First-principles data

At the rev-vdW-DF2 level, WPt3Zn2 [P4/mmm] shows an electronic density of states near the Fermi level (within about 0.2 eV) of 0.410 states/eV per atom.
At the DFT-PBEsol level, TaAlCo4 [F-43m, cubic] (at the lattice parameters of TaNiCo4) shows a calculated bandgap of 0.00 eV.
According to SevenNet-0 (machine-learned potential), LaNiPtGa [R3m, rhombohedral] (remark: without LO-TO splitting) has a top zone-centre optical mode of 214 cm-1.
At the DFT-HSE06 level, Nb5Mn [Cmmm] shows an E_f of 0.26 eV atom⁻¹.
At the DFT (LDA) level, zirconium germanate [Cmmm, orthorhombic] shows an electron effective mass of 0.38 m₀.
According to DD-PBE0, MgZnRb2F6 [Fm-3m, cubic] has a calculated direct band gap of 11.40 eV.
According to SCAN+rVV10, AlBN2 [P-4m2, tetragonal] (uniaxially strained by -4.5% along [100]) has a calculated direct band gap of 3.402 eV.
According to r²SCAN+rVV10, OsGaOCl4 [C2/m, monoclinic] has a volume of 20.3 A^3/atom.
At the OFR2 level, TaIr2In [I4/mmm, tetragonal] shows a volume of 16.1 A^3/atom.
According to BEEF-vdW, ZrTe2 [R-3m] (-1% biaxial strain in the (0001) plane) has an electronic density of states near the Fermi level (within about 0.2 eV) of 0.316 states/eV per atom, an avg. Fermi velocity v_F of 4.624 10⁵ m/s, a strain-induced change in total energy of 1.358 meV atom⁻¹ and a mean in-plane normal stress in the tension-positive convention of -0.579 GPa.
According to DFT-PBEsol, tetragonal barium peroxide [I4/mmm, tetragonal] (uniaxially strained by +1.5% along [110]) has a strain-induced change in total energy of 1.264 meV atom⁻¹ and a uniaxial stress (+ tensile, − compressive) of 1.859 GPa.
According to DFT-r2SCAN, In4AsN3 [Pm-3m] has a ρ_calc of 7.756 g cm⁻³, a mean nearest-neighbour distance of 2.489 angstrom, an a-axis lattice constant of 4.978 angstrom, an average distance from N to its 6 nearest neighbors of 2.489 angstrom and an average distance from As to its 6 nearest neighbors of 2.489 angstrom.
At the SevenNet-0 (machine-learned potential) level, Na2GeSeTe [P21/m] shows an E_f of -0.69 eV atom⁻¹.
At the DFT-PBEsol level, Sn2CGe [R3m, rhombohedral] shows a volume of 21.8 A^3/atom.
According to DFT-PBEsol, TaWCN [Pm, monoclinic] (remark: without LO-TO splitting) has a top zone-centre optical mode of 676 cm-1.
According to OFR2, TiRh2Ge [I4/mmm] has an electronic density of states near the Fermi level (within about 0.4 eV) of 0.464 states/eV per atom.
According to DFT-PBEsol, GaAl2B2P5 [R3m] has a K_0 of 104 GPa.
According to DFT-r2SCAN, BaHfN2 [I-42d, tetragonal] has an E_f of -1.58 eV atom⁻¹.
At the r²SCAN+D3(BJ) level, MgNbVO2F8 [Cm, monoclinic] (ε = +3.6% along [100], all other strain components zero) shows a strain-induced change in total energy of 3.149 meV atom⁻¹ and a uniaxial stress (+ tensile, − compressive) of 1.860 GPa.
According to Stillinger-Weber (force field), Cd2HgZnSe3S [Pmm2, orthorhombic] (+2.4% (001) biaxial strain) has a lowest zone-center optical phonon frequency (negative if imaginary) of 63.37 cm-1.
At the DFT-r2SCAN level, Ca2FeO3 [Immm, orthorhombic] (at the lattice parameters of Sr2FeO3) (remark: doubtful) shows a lowest zone-center optical phonon frequency (negative if imaginary) of -107.6 cm-1.
At the DFT-PBEsol level, CsSrInCl6 [P312, trigonal] shows an electron effective mass of 0.80 m₀.
At the BEEF-vdW level, SrPtGe3 [I4mm] (+3.6% uniaxial strain along [001]) shows a volume of 21.8 A^3/atom.
According to DFT-r2SCAN, InGa2Zn [P4/mmm, tetragonal] (at the lattice parameters of InGa2Sn) (remark: doubtful) has an avg. Fermi velocity v_F of 10.91 10⁵ m/s.
According to optB88-vdW, SrPt3Sn2 [P6/mmm] has a calculated bandgap of 0.00 eV.
According to DFT-HSE06, Mg2AuGaS4 [I-42m, tetragonal] has an E_f of -1.01 eV atom⁻¹.
At the PET-OMat-S (machine-learned potential) level, LuInGa2N4 [P3m1] shows an E_f of -0.57 eV atom⁻¹.
According to rVV10, Mg3S2Se [Immm] has an E_f of -1.47 eV atom⁻¹.
According to DFT-r2SCAN, TaVIr2O8 [Immm] (-1% biaxial strain in the (001) plane) has a lowest zone-center optical phonon frequency (negative if imaginary) of 71.00 cm-1.
According to MACE-MPA-0+D3(BJ) (machine-learned potential), RbCaSbCl6 [P312, trigonal] has a lowest zone-center optical phonon frequency (negative if imaginary) of 18.98 cm-1.
At the PET-MAD-S 1.6 (machine-learned potential) level, NbSiSb [P4/nmm] shows a K_0 of 124 GPa.
According to DFT-r2SCAN, BaCa2I2Br4 [C2] (remark: doubtful) has an orientationally averaged effective hole mass (harmonic average) of 3.262 m₀.